- Y5Ru2Au [Fmmm], neutral Y-on-Ru antisite (site 2 of 2), 32-atom cell, from the pure elements: PBEsol E_form 2.46 eV
- W3TaS5Te3 [Pm, No. 6], neutral Ta-on-Te antisite (site 2 of 3), 24-atom simulation cell, with respect to the elemental phases: BEEF-vdW (remark: doubtful: it includes the strain energy of another functional's geometry) E_form 2.67 eV
- Pd4V3 [P6/mmm, No. 191], neutral vacant Pd site (14-fold site), 28-atom simulation cell, Pd-rich chemical potentials: r2SCAN E_form 2.15 eV
- AlSCl [P21/m], neutral S-on-Cl antisite, 48-atom cell, from the pure elements: r²SCAN+D3(BJ) E_form 2.79 eV
- Cd7Se5Te2 [R3m, No. 160], neutral vacant Cd site (site 7 of 7), 42-atom simulation cell, with respect to the elemental phases: PET-MAD-S 1.6 (machine-learned potential) E_form 3.04 eV
- Al4PAs3 [I-42m, No. 121], neutral Al-on-P antisite, 64-atom simulation cell, with respect to the elemental phases: r2SCAN E_form 4.59 eV
- Ba3Sr2Sb3 [P63/mcm], neutral Sb vacancy, 32-atom cell, from the pure elements: PBEsol E_form 3.29 eV
- PtZr2S6 [P-3m1, No. 164], neutral vacant Pt site, 36-atom simulation cell, with respect to the elemental phases: rVV10 E_form 3.74 eV
- Zn8NbZr2Hf [Cm, No. 8], neutral Zn-on-Zr antisite (next to 1 Hf, 12 Zn and 3 Zr), 36-atom simulation cell, with respect to the elemental phases: PET-OMat-S (machine-learned potential) E_form 0.70 eV
- BaPdP [P-6m2], neutral Ba interstitial, 24-atom cell, from the pure elements: rev-vdW-DF2 (remark: doubtful: it includes the strain energy of another functional's geometry) E_form 3.38 eV
- Si4C3Sn [R3m, No. 160], neutral vacant Sn site, 32-atom simulation cell, with respect to the elemental phases: PET-MAD-S 1.6 (machine-learned potential) E_form 4.25 eV
- Zn4YSr3 [P4/mmm, No. 123], neutral vacant Zn site (8-fold site), 32-atom simulation cell, with respect to the elemental phases: optPBE-vdW (remark: doubtful: it includes the strain energy of another functional's geometry) E_form 0.77 eV
- Sn2Pd9Hf [P4/mmm, No. 123], neutral vacant Pd site (site 3 of 4), 24-atom simulation cell, with respect to the elemental phases: MS1 (remark: doubtful: it includes the strain energy of another functional's geometry) E_form 1.50 eV
- PtCaP [P213, No. 198], neutral vacant P site, 24-atom simulation cell, with respect to the elemental phases: r2SCAN E_form 2.96 eV
- MoTa5N6 [P31m, No. 157], neutral vacant Ta site (6-fold site), 36-atom simulation cell, with respect to the elemental phases: r2SCAN E_form 1.90 eV
- ZnBeSe2 [Pmc21, No. 26], neutral vacant Se site (site 2 of 2), 32-atom simulation cell, with respect to the elemental phases: rVV10 (remark: doubtful: it includes the strain energy of another functional's geometry) E_form 2.99 eV
- Li2TeI6, neutral vacant Li site in a sheet, 63-atom simulation cell, with respect to the elemental phases: HSE06 (remark: doubtful: it includes the strain energy of another functional's geometry) E_form 3.91 eV
- NaCsSe [P4/nmm, No. 129], neutral H in an interstitial position, 24-atom simulation cell, with respect to the elemental phases: LAK (remark: doubtful: it includes the strain energy of another functional's geometry) E_form 1.71 eV
- InAu5Ca4 [P4/mmm, No. 123], neutral Au-on-Ca antisite (14-fold site), 40-atom simulation cell, with respect to the elemental phases: r2SCAN E_form 1.58 eV
- Cr2ZnTe4 [Fd-3m, No. 227], neutral vacant Te site, 28-atom simulation cell, with respect to the elemental phases: PET-OMat-S (machine-learned potential) E_form 2.22 eV
- AgCu2 [Fd-3m], neutral Cu-on-Ag antisite, 48-atom cell, Cu-rich: HSE06 (remark: doubtful: it includes the strain energy of another functional's geometry) E_form 0.43 eV
- Na3Rb2Br5 [C2/m, No. 12], neutral vacant Rb site, 30-atom simulation cell, with respect to the elemental phases: HSE06 (remark: doubtful: it includes the strain energy of another functional's geometry) E_form 5.33 eV
- Fe2CuAgO4 [P-6m2, No. 187], neutral Ag-on-Fe antisite, 32-atom simulation cell, with respect to the elemental phases: PBEsol (remark: doubtful: it relaxed to a cell whose proportions differ from the given one's by over 8%) E_form 4.59 eV
- Al3CuNi2 [P21/m, No. 11], neutral Cu-on-Ni antisite (site 1 of 2), 24-atom simulation cell, with respect to the elemental phases: WC (remark: doubtful: it includes the strain energy of another functional's geometry) E_form 1.00 eV